DFT results

With r²SCAN+rVV10 with PBEsol's Born charges and ε∞, we obtain for TiO₂ in the rutile structure ((100) film at -2% biaxial strain, space group Pnnm, the ideal rutile cell's axes, single domain at 0 K and fixed strain) (remark: this method missed its lab check; undoped rutile TiO2 comes out much too soft) a mean zero-frequency dielectric permittivity ε(0) of 181, a static out-of-plane permittivity of 213, a total (electronic + ionic) dielectric constant along a of 213, a static dielectric tensor component εbb of 130 and a static dielectric tensor component εcc of 200.
Calculations on Ti-doped tetragonal Hf₀.₅Zr₀.₅O₂ (P42/nmc) with 3.12% of the cation sites substituted (fully relaxed Zr₁₆Hf₁₅TiO₆₄ supercell, one special quasi-random structure) with r2SCAN meta-GGA (remark: the same calculation in r2SCAN+rVV10 missed its lab check; functionals disagree widely) yield a direction-averaged clamped-strain static permittivity of 73.5, a smallest eigenvalue of the static εr tensor at zero strain change of 18.0, an intermediate principal value of the clamped static dielectric tensor of 98.5 and a highest principal static relative permittivity at constant strain of 103.9.
With r²SCAN+rVV10, we obtain for the tetragonal (P42/nmc) phase of ZrO₂ doped with Lu on 6.25% of cation sites, with 1.56% of the O sites vacant for charge compensation (in-plane cell vectors of the polar phase's (111) plane scaled by 0% biaxial strain, own orientation of lowest energy, one special quasi-random Zr₃₀Lu₂O₆₃ cell) (remark: this method missed its lab check) a direction-averaged clamped-strain static permittivity of 40.8, a static permittivity normal to the film at fixed strain, with its fourfold axis at about 55° to the film's normal of 39.6, a smallest eigenvalue of the static εr tensor at zero strain change of 20.2, an intermediate principal value of the clamped static dielectric tensor of 50.7 and a highest principal static relative permittivity at constant strain of 51.4.
With DFT-LDA, we obtain for the tetragonal (P42/nmc) phase of Hf₀.₅Zr₀.₅O₂ doped with Sc on 12.5% of cation sites, with 3.12% of the O sites vacant for charge compensation (in-plane cell vectors of the polar phase's (001) plane scaled by 0% biaxial strain, own orientation of lowest energy, one special quasi-random Hf₁₄Zr₁₄Sc₄O₆₂ cell) (remark: the same calculation in r2SCAN+rVV10 missed its lab check) a direction-averaged clamped-strain static permittivity of 40.7, a static κ normal to the film at fixed strain, in-plane fourfold axis of 48.4, a smallest eigenvalue of the static εr tensor at zero strain change of 21.2, an intermediate principal value of the clamped static dielectric tensor of 48.4 and a highest principal static relative permittivity at constant strain of 52.6.
With r²SCAN+rVV10, we obtain for tetragonal (P42/nmc) Hf0.5Zr0.5O2 with Mg on 3.12% of the cation sites and W on 3.12% of the cation sites (stress-free, one quasi-random Hf15Zr15MgWO64 cell) (remark: this method missed its lab check; the cell is held, and may deform if free; linear only in small fields; functionals disagree widely) a direction-averaged clamped-strain static permittivity of 90.2, a smallest eigenvalue of the static εr tensor at zero strain change of 18.9, an intermediate principal value of the clamped static dielectric tensor of 86.9 and a highest principal static relative permittivity at constant strain of 164.7.
Calculations on the tetragonal (P42/nmc) phase of Hf₀.₂₅Zr₀.₇₅O₂ doped with Ca on 3.12% of cation sites, with 1.56% of the O sites vacant for charge compensation (fully relaxed Zr₂₄Hf₇CaO₆₃ supercell, one special quasi-random structure) with DFT-LDA (remark: the same calculation in r2SCAN+rVV10 missed its lab check) yield a direction-averaged clamped-strain static permittivity of 40.5, a smallest eigenvalue of the static εr tensor at zero strain change of 21.5, an intermediate principal value of the clamped static dielectric tensor of 47.9 and a highest principal static relative permittivity at constant strain of 52.0.
Calculations on rutile TiO₂ with 2 Al_Ti and 1 V_O per 12-f.u. cell (one quasi-random cell, stress-free, space group P1, the ideal rutile cell's axes a ≤ b, single domain at 0 K and fixed strain) with DFT (PBEsol) (remark: the same calculation in r2SCAN+rVV10 missed its lab check; the cell is polar, so this may be a frozen ferroelectric's response; undoped rutile TiO2 comes out much too soft) yield a mean zero-frequency dielectric permittivity ε(0) of 183, a total (electronic + ionic) dielectric constant along a of 167, a static dielectric tensor component εbb of 171 and a static dielectric tensor component εcc of 209.
With r2SCAN meta-GGA, we obtain for tetragonal (P42/nmc) Hf₀.₅Zr₀.₅O₂ co-doped with 6.25 at.% Al and 6.25 at.% Ta (cation basis) (fully relaxed Hf₁₄Zr₁₄Al₂Ta₂O₆₄ supercell, one special quasi-random structure) (remark: the same calculation in r2SCAN+rVV10 missed its lab check; the tetragonal cell is distorted, and is tetragonal only on average; functionals disagree widely) a direction-averaged clamped-strain static permittivity of 25.9, a smallest eigenvalue of the static εr tensor at zero strain change of 16.9, an intermediate principal value of the clamped static dielectric tensor of 28.8 and a highest principal static relative permittivity at constant strain of 32.0.
Calculations on ZrO₂ in the monoclinic P21/c phase with cation-site fractions of 12.5% Gd and 6.25% Ge and a compensating O-site vacancy fraction of 3.12% (fully relaxed Zr₂₆Gd₄Ge₂O₆₂ supercell, one special quasi-random structure) with DFT (PBEsol) yield a direction-averaged clamped-strain static permittivity of 19.9, a smallest eigenvalue of the static εr tensor at zero strain change of 17.4, an intermediate principal value of the clamped static dielectric tensor of 20.3 and a highest principal static relative permittivity at constant strain of 21.9.
With r2SCAN meta-GGA, we obtain for the noncentrosymmetric orthorhombic Pca2₁ polymorph of Hf₀.₅Zr₀.₅O₂ ((111) film, εxx = εyy = -1%, single SQS cell (Hf₁₆Zr₁₆O₆₄)) (remark: not checked against measurements) a direction-averaged clamped-strain static permittivity of 22.8, a static dielectric constant perpendicular to the film plane at constant strain of 23.7, an average ion-clamped dielectric constant ε∞ of 4.88, an εa at fixed strain (static, long axis) of 19.9, an ε22^S (static) of 24.8 and an ε33^S (static, polar axis c) of 23.8.
Calculations on Ce-doped m-HfO₂ (P21/c), 6.25 cat% Ce (in-plane cell vectors of the polar phase's (001) plane scaled by -1% biaxial strain, own orientation of lowest energy, one special quasi-random Hf₃₀Ce₂O₆₄ cell) with r2SCAN meta-GGA (remark: not checked against measurements) yield a direction-averaged clamped-strain static permittivity of 18.1, an out-of-plane static permittivity at fixed strain, long axis along the film normal and twofold axis in plane of 15.7, an average ion-clamped dielectric constant ε∞ of 4.70, a smallest eigenvalue of the static εr tensor at zero strain change of 15.2, an intermediate principal value of the clamped static dielectric tensor of 19.2 and a highest principal static relative permittivity at constant strain of 20.0.
With HSE06 hybrid DFT, we obtain for tetragonal (P42/nmc) HfO₂ co-doped with 6.25 at.% Sc and 3.12 at.% W (cation basis) (fully relaxed Hf₂₉Sc₂WO₆₄ supercell, one special quasi-random structure) (remark: the same calculation in r2SCAN+rVV10 missed its lab check; the tetragonal cell is distorted, and is tetragonal only on average; linear only in small fields; functionals disagree widely) a direction-averaged clamped-strain static permittivity of 28.5, a smallest eigenvalue of the static εr tensor at zero strain change of 17.6, an intermediate principal value of the clamped static dielectric tensor of 30.9 and a highest principal static relative permittivity at constant strain of 37.2.
Calculations on polar orthorhombic (Pca21) HfO2 with Sr on 6.25% of the cation sites and compensating vacancies on 3.12% of the O sites ((001) film at +2% biaxial strain, one quasi-random Hf30Sr2O62 cell) with r²SCAN+rVV10 (remark: not checked against measurements) yield a direction-averaged clamped-strain static permittivity of 23.7, a static dielectric constant perpendicular to the film plane at constant strain of 24.7, an average ion-clamped dielectric constant ε∞ of 4.60, an εa at fixed strain (static, long axis) of 21.4, an ε22^S (static) of 25.1 and an ε33^S (static, polar axis c) of 24.7.
With r²SCAN+rVV10 with PBEsol's Born charges and ε∞, we obtain for perovskite-phase BaTiO₃ with 1 scandium and 1 tantalum co-substituted for titanium in every 8 formula units (single-domain Cm phase, lowest-energy configuration sampled, clamped at its stress-free lattice, 0 K, pseudocubic axes ordered a ≤ b ≤ c) (remark: this method missed its lab check; the cell is polar, so this may be a frozen ferroelectric's response) a mean zero-frequency dielectric permittivity ε(0) of 52.2, a total (electronic + ionic) dielectric constant along a of 63.6, a static dielectric tensor component εbb of 63.6 and a static dielectric tensor component εcc of 29.2.
Calculations on polar Pca2₁ Hf₀.₅Zr₀.₅O₂ containing Sc on 6.25% of cation sites together with compensating O-site vacancies on 1.56% of O sites ((001) film, εxx = εyy = -1%, single SQS cell (Hf₁₅Zr₁₅Sc₂O₆₃)) with r2SCAN meta-GGA (remark: not checked against measurements) yield a direction-averaged clamped-strain static permittivity of 22.5, a static dielectric constant perpendicular to the film plane at constant strain of 24.4, an average ion-clamped dielectric constant ε∞ of 4.83, an εa at fixed strain (static, long axis) of 19.6, an ε22^S (static) of 23.4 and an ε33^S (static, polar axis c) of 24.4.
Calculations on (Al,Y):ZrO₂, tetragonal P42/nmc, 3.12% Al plus 3.12% Y cation-site substitution with compensating vacancies on 1.56% of O sites (fully relaxed Zr₃₀AlYO₆₃ supercell, one special quasi-random structure) with HSE06 hybrid DFT (remark: the same calculation in r2SCAN+rVV10 missed its lab check) yield a direction-averaged clamped-strain static permittivity of 45.5, a smallest eigenvalue of the static εr tensor at zero strain change of 19.7, an intermediate principal value of the clamped static dielectric tensor of 54.0 and a highest principal static relative permittivity at constant strain of 62.6.